Computed values

* WReS4, sheet: r2SCAN cell length a 3.187 Å, unit-cell edge length b 5.538 Å, mean NN distance 2.390 Å, thickness between the outermost atoms 3.195 Å
* lead aluminate in Ama2: PBEsol ΔHf -2.54 eV per atom
* Ga2PSb in Cm: LDA average first-shell bond length around the Ga site 2.605 Å
* Na2CoAlO4 in C2/m, -2.4% uniaxial strain along [001]: PBEsol distance from Co to its farthest first-shell neighbor 1.934 Å, average Poisson strain 0.525 %
* SnSi2O6 in C2, -2% [001] uniaxial strain: rigid-ion Morse (force field) strain energy per atom 1.028 meV per atom, uniaxial stress (tension positive) -1.105 GPa
* cubic perovskite lanthanum aluminate, shear strain of +3.38% between the [001] and [110] directions: PET-MAD-S 1.6 (machine-learned potential) lowest zone-center optical phonon frequency (negative if imaginary) 134.1 cm^-1
* W2TaSi6 in C2/m: PBEsol atomic volume 13.8 Å³/atom
* CaCu5-type Co5La in P6/mmm: rVV10 computed VBM–CBM gap 0.00 eV